crystal & case & method & remark & result \\
\hline
amorphous Si3N4 with 4.3×10¹⁴ cm⁻² NH2 and 4.3×10¹⁴ cm⁻² NH & reaction [C2H3O2]* + RuCp2 → C5H5* + [C2H3O2]Ru(C5H5) (RuCp2 = bis(cyclopentadienyl)ruthenium) at a full inhibitor layer of acetic acid (bound by AcOH + NH2* → C2H3O2* + NH3; 4.3 per nm²), 1.16 nm² cell & HSE06-D3(BJ)//r2SCAN+rVV10 & not checked against measurements; from a constrained structure, not a true saddle; its edge-sharing tetrahedra may be unusually reactive; one patch of a glass that a learned potential made; the slab has a lower form & transition-state energy (relative to the separated reactants) 4.27 eV; activation barrier (from the adsorbed state) 5.08 eV \\
CHNC(CH3)NC* → CNC(CH3)NC* + H* on Co/Si-terminated CoSi(100) & - & harmonic transition-state theory on optB88-vdW//rev-vdW-DF2 & the same calculation in rev-vdW-DF2 missed its lab check on barriers & log10 of the forward rate constant in s⁻¹ (200 °C) 6.4; log10 of the forward rate constant in s⁻¹ (300 °C) 7.7; log10 of the forward rate constant in s⁻¹ (400 °C) 8.6; log10 of the backward rate constant in s⁻¹ (300 °C, per site at unit coverages) 8.6 \\